Task: estimate the HSE06-D3(BJ)//r2SCAN+rVV10 result for bis(cyclopentadienyl)ruthenium adsorbed on amorphous SiO2 with 4.1 Si-CH3 per nm² (1.45 nm² cell) (remark: not checked against measurements; one patch of a glass that a learned potential made; the slab may have a lower form).
Answer: molecular adsorption energy, E(surface + molecule) − E(surface) − E(molecule) -0.62 eV

Q: What does transition-state theory on optB88-vdW//r2SCAN+rVV10 give for H2O adsorbed on a full inhibitor layer of butylphosphonic acid (bound by BuPO3H2 → PC4H10O3* + ½ H2; 5.6 per nm²) on clean TiN(100) (cell footprint 1.78 nm², gas pressure set to 10 Pa) (remark: r2SCAN+rVV10 missed its lab check on layers' densities and losses; its electronic state is in doubt)?
A: The log10(equilibrium coverage) of the molecularly adsorbed species at 250 °C, as a fraction of sites and with reactions neglected is -8.0.

Task: estimate the transition-state theory on optB88-vdW//r2SCAN+rVV10 result for the reaction [C2H5O]* + Hf(NEtMe)4 → NEtMe* + [C2H5O]Hf(NEtMe)3 (Hf(NEtMe)4 = tetrakis(ethylmethylamido)hafnium) at a full inhibitor layer of ethanol (bound by EtOH + OH* → C2H5O* + H2O; 5.9 per nm²), less one molecule per cell, on amorphous HfO2 with 6.7 OH per nm² (1.19 nm² cell, gas at 10 Pa) (remark: not checked against measurements; one patch of a glass that a learned potential made; the separated products may be too high; with estimated vibrations).
Answer: E_a for desorption of the gaseous product (Arrhenius, 250 °C) 1.16 eV and base-10 logarithm of the product desorption rate constant in s⁻¹ at 250 °C 8.3

Task: estimate the optB88-vdW//r2SCAN+rVV10 result for the reaction TiBr4 → TiBr4* (between the inhibitors) at a full inhibitor layer of (dimethylamino)trimethylsilane (bound by SiMe3(NMe2) → SiC5H14N* + ½ H2; 1.9 per nm²) on clean ruthenium (0001) surface (supercell area of 1.57 nm²) (remark: not checked against measurements; the adsorbed precursor is ionized, so this holds only at about one per cell; the inhibitors move aside, over an unknown barrier; the top may be a constrained point on the way into the layer).
Answer: ΔE‡ (from the adsorbed state) 0.07 eV

Task: estimate the transition-state theory on r2SCAN+rVV10 result for the reaction C4H9S* → C4H9* + S* at a full inhibitor layer of butanethiol (bound by BuSH + OH* → C4H9S* + H2O; 3.8 per nm²) on disordered RuO2 layer on Ru(0001), with 3.8 OH per nm² (a model of ruthenium's native oxide) (1.57 nm² cell) (remark: this method missed its lab check on layers' densities and losses; its electronic state is in doubt; one patch of a glass that a learned potential made; with estimated vibrations).
Answer: log10 of the forward-reaction A-factor (in 1/s) at 250 °C 13.3 and log10 of the forward rate constant in s⁻¹ at 250 °C -2.2

Q: What does transition-state theory on r2SCAN+rVV10 give for the reaction MoO2Cl2 → MoOCl2* + O* on clean (010) surface of orthorhombic NiSi (Pnma, b < a and b < c) (cell footprint 1.13 nm², gas pressure set to 10 Pa) (remark: this method missed its lab check on sticking probabilities; a structure isn't fully relaxed; includes a rearrangement of the surface; other bonds change too; the adsorbed molecule has a nearly broken bond; the slab has a lower form)?
A: The base-10 logarithm of the Arrhenius A factor for reaction from the adsorbed precursor state in s⁻¹ at 250 °C is 12.5 and the log10 of the rate constant from the adsorbed state in s⁻¹ at 250 °C is -2.2.

Q: What does r2SCAN+rVV10 give for WF6 adsorbed on a full inhibitor layer of bis(dimethylamino)dimethylsilane (bound by SiMe2(NMe2)2 → SiC4H12N* + C2H6N*; 1.3 per nm²), less one molecule per cell, on clean tungsten (110) surface (supercell area of 1.48 nm²) (remark: not checked against measurements)?
A: The molecular adsorption energy, E(surface + molecule) − E(surface) − E(molecule) is -2.96 eV.

Task: estimate the transition-state theory on rev-vdW-DF2//r2SCAN+rVV10 result for the reaction MoCl5 → MoCl4* + Cl* at a full inhibitor layer of butylphosphonic acid (bound by BuPO3H2 → PC4H10O3* + ½ H2; 5.4 per nm²) on clean cobalt (0001) surface (cell footprint 1.47 nm², gas pressure set to 10 Pa) (remark: not checked against measurements; a surface atom is drawn up, over an unknown barrier; an upper limit; from a constrained structure, not a true saddle; the adsorbed precursor is ionized, so this holds only at about one per cell; the final products' energy is unknown; the true top may be higher; with estimated vibrations).
Answer: base-10 logarithm of the per-site net rate in s⁻¹ at 250 °C, assuming no competing reactions -38.3, base-10 logarithm of the per-site net rate in s⁻¹ at 400 °C, assuming no competing reactions -30.0 and base-10 logarithm of the per-site net rate in s⁻¹ at 550 °C, assuming no competing reactions -24.7

Q: What does transition-state theory on HSE06-D3(BJ)//r2SCAN+rVV10 give for the reaction Ru(CO)3(tmm·H)* + H2 → Ru(CO)2(tmm·H)(H2)* + CO on amorphous MoO3 with 4.1 OH per nm² (a model of molybdenum's native oxide), carrying the product of O-H* + Ru(tmm)(CO)3 → O-Ru(CO)3(tmm·H)* (1.46 nm² cell, gas at 10 Pa) (remark: not checked against measurements; one patch of a glass that a learned potential made; the ligand could probably leave far faster unaided; with estimated vibrations)?
A: The base-10 logarithm of the per-site net rate in s⁻¹ at 150 °C, assuming no competing reactions is -9.9, the base-10 logarithm of the per-site net rate in s⁻¹ at 250 °C, assuming no competing reactions is -6.9, the base-10 logarithm of the per-site net rate in s⁻¹ at 350 °C, assuming no competing reactions is -4.8 and the base-10 logarithm of the per-site net rate in s⁻¹ at 450 °C, assuming no competing reactions is -3.3.

Task: estimate the r2SCAN+rVV10 result for the reaction ZnEt2 → C4H9Zn* + H* (by C-H scission; ZnEt2 = diethylzinc) at a full inhibitor layer of butanethiol (bound by BuSH → C4H9S* + ½ H2; 5.9 per nm²) on clean molybdenum (110) surface (supercell area of 1.54 nm²) (remark: not checked against measurements; the inhibitors move aside, over an unknown barrier; the top may be a constrained point on the way into the layer).
Answer: transition-state energy relative to the separated reactants 1.63 eV and change in transition-state energy due to the inhibitor (inhibited − uninhibited, most favorable site on each) 3.35 eV

Task: estimate the transition-state theory on HSE06-D3(BJ)//r2SCAN+rVV10 result for the reaction C2H2N3* + H2O → triazole + OH* at a full inhibitor layer of 1,2,4-triazole (bound by triazole + NH2* → C2H2N3* + NH3; 3.4 per nm²) on a-Si3N4 with an areal density of 4.3 per nm² for NH2 and 4.3 per nm² for NH (cell footprint 1.16 nm², gas pressure set to 10 Pa) (remark: r2SCAN+rVV10 missed its lab check on layers' densities and losses; a higher saddle may lie on the way; a lower path may exist; its edge-sharing tetrahedra may be unusually reactive; one patch of a glass that a learned potential made; the loss may only thin the layer; the slab has a lower form).
Answer: base-10 logarithm of the per-site net rate in s⁻¹ at 150 °C, assuming no competing reactions -20.8, base-10 logarithm of the per-site net rate in s⁻¹ at 250 °C, assuming no competing reactions -16.9, base-10 logarithm of the per-site net rate in s⁻¹ at 350 °C, assuming no competing reactions -14.2 and base-10 logarithm of the per-site net rate in s⁻¹ at 450 °C, assuming no competing reactions -12.2

Q: What does transition-state theory on r2SCAN+rVV10 give for the reaction [CH3S]* + Ru(tmm)(CO)3 → [CH3S]Ru(tmm)(CO)2* + CO (Ru(tmm)(CO)3 = tricarbonyl(trimethylenemethane)ruthenium) at a full inhibitor layer of methanethiol (bound by MeSH → CH3S* + ½ H2; 6.1 per nm²), less one molecule per cell, on clean copper (111) surface (cell footprint 1.48 nm², gas pressure set to 10 Pa) (remark: not checked against measurements; an unconfirmed saddle; with estimated vibrations)?
A: The base-10 logarithm of the Arrhenius A factor for reaction from the adsorbed precursor state in s⁻¹ at 250 °C is 12.6, the log10 of the rate constant from the adsorbed state in s⁻¹ at 250 °C is -2.6 and the log10 of the probability of reaction per gas-surface collision at 250 °C is -13.4.

Q: What does transition-state theory on r2SCAN+rVV10 give for the reaction Ru(EtCp)* + H2 → RuH* + EtCpH on Si(100)-(2×1), with one H on each dimer atom, carrying the product of Si-H* + Ru(EtCp)(dmpd) → Si-Ru(EtCp)* + Hdmpd (1.18 nm² cell, gas at 10 Pa) (remark: not checked against measurements; other bonds change too; the reference surface relaxed to a lower form)?
A: The E_a for desorption of the gaseous product (Arrhenius, 250 °C) is 2.31 eV, the log10(ν_des / s⁻¹) of the gaseous product at 250 °C is 18.9 and the base-10 logarithm of the product desorption rate constant in s⁻¹ at 250 °C is -3.3.

Task: estimate the r2SCAN+rVV10 result for the reaction EtOH → OEt* + H* (by O-H scission, on the surface's metal atoms; EtOH = ethanol) on bare cubic TaN(100), distorted (supercell area of 1.54 nm²) (remark: not checked against measurements; a structure isn't fully relaxed; the ideal slab's distortion is peculiar to this cell).
Answer: ΔE, separated reactants → adsorbed products -2.54 eV

Q: What does optB88-vdW//r2SCAN+rVV10 give for the reaction RuCp2 → Ru(C5H5)* + C5H5* (RuCp2 = bis(cyclopentadienyl)ruthenium) on non-crystalline Al2O3 with an areal fluorine density of 7.2 atoms nm⁻² (supercell area of 1.11 nm²) (remark: r2SCAN+rVV10 missed its lab check on barriers; a lower path may exist; a structure isn't fully relaxed; one patch of a glass that a learned potential made; the slab has a lower form)?
A: The ΔE‡ (from the adsorbed state) is 3.06 eV and the transition-state energy relative to the separated reactants is 1.98 eV.

Task: estimate the r2SCAN+rVV10 result for the reaction C2H5O* + H2 → EtOH + H* at a full inhibitor layer of ethanol (bound by EtOH + OH* → C2H5O* + H2O; 4.7 per nm²) on amorphous Ta2O5 with 4.7 OH/nm² (supercell area of 1.27 nm²) (remark: this method missed its lab check on layers' densities and losses; one patch of a glass that a learned potential made; the slab has a lower form).
Answer: ΔE, separated reactants → adsorbed products 1.16 eV, net reaction energy with reactants and products at infinite separation 1.94 eV and by-product desorption energy 0.78 eV

Q: What does HSE06-D3(BJ)//r2SCAN+rVV10 give for HfCl4 adsorbed on a full inhibitor layer of butanethiol (bound by BuSH + OH* → C4H9S* + H2O; 5.5 per nm²), less one molecule per cell, on OH-terminated wurtzite ZnO(0001) with a bridging hydroxyl density of 5.6 nm⁻² (supercell area of 1.44 nm²) (remark: not checked against measurements; includes a rearrangement of the surface; the polar slab has an unscreened field)?
A: The molecular adsorption energy, E(surface + molecule) − E(surface) − E(molecule) is -1.00 eV.

Task: estimate the rev-vdW-DF2//r2SCAN+rVV10 result for the reaction O-H* + HfCl4 → O-HfCl3* + HCl at a full inhibitor layer of (dimethylamino)trimethylsilane (bound by SiMe3(NMe2) + H* → SiC3H9* + C2H7N; 2.3 per nm²), less one molecule per cell, on hydroxylated rutile SnO2(110) (4.7 terminal and 4.7 bridging OH per nm²) (supercell area of 1.29 nm²) (remark: not checked against measurements; an unconfirmed saddle; sensitive to the slab's thickness).
Answer: transition-state energy relative to the separated reactants -0.66 eV, ΔE‡ (from the adsorbed state) 0.71 eV and change in transition-state energy due to the inhibitor (inhibited − uninhibited, most favorable site on each) 0.02 eV

Task: estimate the r2SCAN+rVV10 result for H2 adsorbed on a full inhibitor layer of pyridine (bound by pyridine → C5H4N* + H*; 3.8 per nm²) on bare C54-phase TiSi2(001) (supercell area of 1.57 nm²) (remark: the slab has a lower form).
Answer: nearest-neighbor distance from the molecule's H to surface Ti 1.92 Å, maximum H-H bond elongation in the molecule upon adsorption 10 % and Bader charge of the adsorbate -0.16 e

Q: What does transition-state theory on ωB97M-V//r2SCAN+rVV10 give for the reaction MoOF3* + H2 → MoHF3(OH)* on hydroxylated monoclinic ZrO2(-111), with 4.5 bridging OH per nm², carrying the product of O-H* + MoOF4 → O-MoOF3* + HF (1.33 nm² cell, gas at 10 Pa) (remark: not checked against measurements; includes a rearrangement of the surface; the product can fall back, so it assumes a further step that takes 1 s; with estimated vibrations)?
A: The base-10 logarithm of the per-site net rate in s⁻¹ at 150 °C, assuming no competing reactions is -14.4, the base-10 logarithm of the per-site net rate in s⁻¹ at 250 °C, assuming no competing reactions is -11.7, the base-10 logarithm of the per-site net rate in s⁻¹ at 350 °C, assuming no competing reactions is -11.6 and the base-10 logarithm of the per-site net rate in s⁻¹ at 450 °C, assuming no competing reactions is -11.6.

Q: What does transition-state theory on rev-vdW-DF2//r2SCAN+rVV10 (no better than guessing on published processes) give for the initial uptake of AsH3 with no inhibitor on Ge(100)-(2×1), with one H on each dimer atom versus amorphous SiO2 with 4.1 OH per nm² (precursor at 10 Pa) (remark: this method missed its lab check on sticking probabilities; first steps on ideal surfaces, not a film's selectivity; one patch of a glass that a learned potential made; the limits are for a further step that takes 1 s or no time; the slab has a lower form; this approach missed its lab check on selectivity; uptake on H-terminated Ge may be too low)?
A: The lower limit of log₁₀[r_uptake(H-terminated Ge)/r_uptake(SiO2)] at 400 °C is 3.0, the lower limit of log₁₀[r_uptake(H-terminated Ge)/r_uptake(SiO2)] at 500 °C is 2.7, the lower limit of log₁₀[r_uptake(H-terminated Ge)/r_uptake(SiO2)] at 600 °C is 2.4, the log10 uptake rate ratio (H-terminated Ge/SiO2, 400 °C, upper bound) is 5.7, the log10 uptake rate ratio (H-terminated Ge/SiO2, 500 °C, upper bound) is 5.1 and the log10 uptake rate ratio (H-terminated Ge/SiO2, 600 °C, upper bound) is 4.5.

Q: What does r2SCAN+rVV10 give for the reaction [C5H14NSi]* + HfCl4 → Cl* + [C5H14NSi]HfCl3* at a full inhibitor layer of (dimethylamino)trimethylsilane (bound by SiMe3(NMe2) → SiC5H14N* + ½ H2; 2.0 per nm²) on clean rhodium (111) surface (supercell area of 0.99 nm²) (remark: r2SCAN+rVV10's magnetism here may be an artefact)?
A: The d(Hf–N) of the reacting pair at the TS is 2.18 Å, the d(Hf–Cl) of the reacting pair at the TS is 3.66 Å and the d(Cl–Rh) of the reacting pair at the TS is 4.30 Å.